Calculated properties

F trapped at a vacancy of Al in Ni3Al (space group Pm-3m) (F next to 1 Al and 2 Ni, one Ni atom moved from its own site to a site of Al) was studied in DFT (r2SCAN) (remark: run without spin, though r2SCAN would give the crystal moments), where its vibrational energy ħω of F in the fixed host (lowest of three modes) equals 14 meV, its vibrational energy ħω of F in the fixed host (middle of three modes) equals 25 meV and its vibrational energy ħω of F in the fixed host (highest of three modes) equals 41 meV. Within r2SCAN+rVV10, the reaction AlCl3 → AlCl2* + Cl* (dissociative adsorption) on clean (0001) surface of Ru (1.01 nm² cell) (remark: not checked against measurements) is found to have an adsorption energy before reaction (negative if bound) of -2.63 eV, a reaction energy (from the separated reactants to the product) of -2.91 eV and a reaction energy (from the separated reactants to the product, at the best site found) of -2.97 eV.